First-principles data

CoNi2Ga (P4/mmm) (-3% uniaxial strain along [001], other dimensions held) was studied in OFR2, where its density of electronic states g(E) within roughly 0.2 eV on either side of the Fermi level equals 0.849 states/eV per atom, its mean magnitude of the group velocity on the Fermi surface equals 2.184 10⁵ m/s, its spin polarisation near the Fermi level equals -74.32 %, its maximum local spin moment equals 1.508 μ_B, its E_strain equals 10.21 meV/atom and its axial stress under uniaxial loading (tensile positive) equals -8.907 GPa. Within PBEsol, W3NbMo2Ru3Ni3 (P-1) is found to have a G_VRH of 124.5 GPa, a Hill Young's modulus E_H of 326.3 GPa, a maximum phonon frequency at Γ (simulation cell) of 257.9 cm-1, a ΔE_mix vs. Pmmm WMoRuNi and Pmmm WNbRuNi of -3.808 meV/atom, a Poisson's ratio (Voigt–Reuss–Hill average) of 0.310 and a speed of sound (longitudinal, polycrystalline) of 5.854 km/s. Cu2 Ir1 Ni1 (P4mm) was studied in r²SCAN, where its formation energy per atom equals 0.09 eV atom⁻¹. As1 Ga3 N3 Sc1 (P3m1) was studied in r²SCAN, where its volume per atom equals 14.6 Å3/atom. Within r2SCAN-L, Hf2 Mo1 S6 (R-3) is found to have a density of electronic states g(E) within roughly 0.2 eV on either side of the Fermi level of 0.402 states/eV per atom, a spin polarisation near the Fermi level of 99.74 % and a maximum local spin moment of 1.672 μ_B. Cu2 Se2 Sr1 (I4/mmm) was studied in PET-MAD-S 1.6 (machine-learned potential), where its C44 equals 16.62 GPa, its Poisson's ratio (Voigt–Reuss–Hill average) equals 0.320, its speed of sound (longitudinal, polycrystalline) equals 4.022 km/s, its transverse elastic wave velocity in the polycrystal equals 2.070 km/s and its θ_D from the mean sound velocity equals 253.6 K. K1 Li1 P1 Rb1 (P63mc) was studied in HISS (remark: doubtful: it relaxed to a cell whose proportions differ from the given one's by over 8%), where its volume per atom equals 30.4 Å3/atom. Within vdW-DF-cx, Cu1 La1 P1 (I41md) (in the unit cell of LaRhP) is found to have a density of electronic states g(E) within roughly 0.2 eV on either side of the Fermi level of 0.665 states/eV per atom. As1 Ga6 N2 P3 (P3m1) was studied in r²SCAN (remark: without LO-TO splitting), where its maximum zone-center phonon frequency (no LO-TO splitting) equals 623 cm-1. Within BLYP, I4 K2 Mg1 (I4/mmm) (remark: without LO-TO splitting) is found to have a maximum zone-center phonon frequency (no LO-TO splitting) of 175 cm-1. Cd3 Se2 Sn3 Te4 (C2/m) was studied in r2SCAN+SOC, where its density of electronic states g(E) within roughly 0.4 eV on either side of the Fermi level equals 0.162 states/eV per atom. Within PBEsol, Ag1 Al2 Pd1 (Fm-3m) is found to have an unscreened plasma energy averaged over polarisation directions of 7.575 eV, a ρ × λ (directional average) of 10.68 10⁻¹⁶ Ω m² and a Poisson's ratio (Voigt–Reuss–Hill average) of 0.369.